DFT results

[PET-OMat-S (machine-learned potential)] MnRePt6Ni (Fmm2, no. 42): volume = 14.6 Å³ per atom
[r2SCAN+D3(BJ)] AuGaSTe (R3m, no. 160): theoretical density = 7.293 g/cm3, avg. NN distance rNN = 2.500 Å, unit-cell parameter a = 4.192 Å, c lattice constant = 19.13 Å